Crystal & Case & Theory & Remark & Result \\
\hline
Si0.5Ge0.5(100)-(2×1), with one H on each dimer atom & band of the Ge-H stretch of GeH bonded to three Si (one mode per cell) at the reacting site before the step Si-H* + MoO2Cl2 → Si-MoO2Cl* + HCl, 1.2 nm² cell & PBEsol & not checked against measurements; one random arrangement of the alloy; rough, from few k-points & infrared intensity (per cell, summed over both in-plane directions) 32 km/mol \\
low-cristobalite SiO$_2$(101) (single-silanol coverage: 4.9 nm⁻²) & band of the Hf-O stretch of OH bonded to Hf (mixed with the Hf-O stretch of O bonded to two Hf; skeletal bend at Hf bonded to five O; one mode per cell) at the reacting site after the step Hf-O-H* + HfCl4 → Hf-O-HfCl3* + HCl (earlier: HfCl4 binds at O-H and loses Cl as HCl, then H2O replaces the grafted group's Cl with OH, releasing HCl (three times)), 1.6 nm² cell & r²SCAN+rVV10 & not checked against measurements; the product may have lower forms & infrared intensity (per cell, field normal to the surface) 5.3 km/mol \\
amorphous Si3N4 with 4.3 F and 4.3 NH per nm² & band of the N-H stretch of weakly hydrogen-bonded NH bonded to two Si (one mode per cell), 1.2 nm² cell & r²SCAN+rVV10 & not checked against measurements; one small patch, and a learned potential made the glass & infrared intensity (per cell, field normal to the surface) 16 km/mol \\
otherwise H-covered Si(110) & band of the rock of GeH3 bonded to Si (mixed with the motion of the slab's own bonds; 2 modes per cell) at the reacting site before the step GeH3* → GeH* + H2(g) (at two bonded surface atoms (Si-GeH3 and Si-H)), 1.3 nm² cell & PBEsol & not checked against measurements & infrared intensity (per cell, field normal to the surface) 1.4 km/mol \\
otherwise hydrogen-covered germanium (110) face & band of the Ge-H stretch of GeH bonded to three Ge (one mode per cell) at the reacting site before the step AsH3(g) → AsH2* + H* (at two bonded surface atoms (bare Ge and bare Ge)), 1.4 nm² cell & rev-vdW-DF2 & not checked against measurements & infrared intensity (per cell, field normal to the surface) 14 km/mol \\
hydroxylated β-Ga$_2$O$_3$(010) surface with 5.8 terminal and 5.8 bridging OH groups per nm² & band of the O-H stretch of hydrogen-bonded OH bonded to two Ga (the 3rd highest in wavenumber of 4 such; 2 modes per cell), 1.4 nm² cell & PBEsol & not checked against measurements & infrared intensity (per cell, field normal to the surface) 150 km/mol \\
hydroxylated alpha-Al$_2$O$_3$ (0001) carrying 15.3 × 10¹⁴ bridging OH/cm² & band of the O-H stretch of hydrogen-bonded OH bonded to two Al (2 modes per cell) at the reacting site before the step O-H* + HfCl4 → O-HfCl3* + HCl, 1.4 nm² cell & PBEsol & not checked against measurements & infrared intensity (per cell, field normal to the surface) 0.4 km/mol \\
AlN(10-10), with one NH2 on each top Al and one H on each top N & band of the N-C stretch of CH3 bonded to N (the 3rd highest in wavenumber of 3 such; 2 modes per cell) at the reacting site after the step N-H* + Hf(NEtMe)4 → N-Hf(NEtMe)3* + HNEtMe, 0.9 nm² cell & r²SCAN+rVV10 & not checked against measurements; noisy force constants; the product may have lower forms & infrared intensity (per cell, field normal to the surface) 4.1 km/mol \\
hydroxylated (-111) face of monoclinic-phase HfO$_2$ with singly coordinated OH at 2.3 nm⁻² and bridging OH at 2.3 nm⁻² & band of the O-H stretch of OH bonded to Hf (3 modes per cell) at the reacting site before the step O-H* + HfI4 → O-HfI3* + HI, 1.3 nm² cell & PBEsol & not checked against measurements & infrared intensity (per cell, field normal to the surface) 32 km/mol \\
hydroxylated bixbyite-type In$_2$O$_3$(111) (3.4 bridging OH nm⁻²) & band of the bend of OH bonded to two In (3 modes per cell), 1.8 nm² cell & PBEsol & not checked against measurements; rough, from few k-points & infrared intensity (per cell, summed over both in-plane directions) 150 km/mol \\